Calculated properties

At the PBEsol on HSE06 geometries level, a Sn–C defect pair (Sn_{In}–C_{O}) in bixbyite indium(III) oxide (Ia3̄, #206) (charge 0, spin 1/2, on the In site with 6 O at a mean 2.18 Å, about C1 symmetry, nucleus: In with 1 C at 2.15 Å and 5 O at 2.19 to 2.29 Å, 2.15 Å from the atom with the most spin) shows a quadrupole coupling eQVzz/h of ¹¹⁵In of -307 MHz and a net spin on the atom (in its Voronoi cell) of 0.003 electrons.
At the HSE06 level, an In–In defect pair (In_{Sn}–In_{Sn}) in cassiterite (tin dioxide) (charge -1, spin 1/2, about Cs symmetry, nucleus: In with 6 O at 2.09 to 2.25 Å, part of the defect, 2.25 Å from the atom with the most spin) shows a quadrupole coupling eQVzz/h of ¹¹⁵In of 146 MHz, a field-gradient asymmetry η of 0.26, a net spin on the atom (in its Voronoi cell) of -0.004 electrons, a net s spin on the atom (in its PAW sphere) of -0.002 electrons, a net p spin on the atom (in its PAW sphere) of -0.005 electrons and a net d spin on the atom (in its PAW sphere) of -0.001 electrons.
According to PBEsol on HSE06 geometries, an In–Be defect pair (In_{Ga}–Be_{Ga}) in beta-gallium(III) oxide (charge 0, spin 1/2, on the Ga site with 4 O at a mean 1.84 Å and the Ga site with 6 O at a mean 2.00 Å, about C1 symmetry, nucleus: In with 6 O at 2.06 to 2.22 Å, part of the defect, 2.22 Å from the atom with the most spin) has a quadrupole coupling eQVzz/h of ¹¹⁵In of 161 MHz and a net spin on the atom (in its Voronoi cell) of -0.004 electrons.
At the HSE06 level, N on O's site next to a vacancy of In in InGaZnO4 (P2/m) (Ga and Zn ordered in rows, charge +1, spin 1/2, on the In site with 6 O at a mean 2.19 Å and the O site with 1 Ga and 3 In at a mean 2.15 Å, about C1 symmetry, nucleus: In with 6 O at 2.13 to 2.42 Å, 2.84 Å from the atom with the most spin) shows a quadrupole coupling eQVzz/h of ¹¹⁵In of 204 MHz, a field-gradient asymmetry η of 0.53, a net spin on the atom (in its Voronoi cell) of 0.002 electrons, a net s spin on the atom (in its PAW sphere) of 0.001 electrons and a net p spin on the atom (in its PAW sphere) of 0.001 electrons.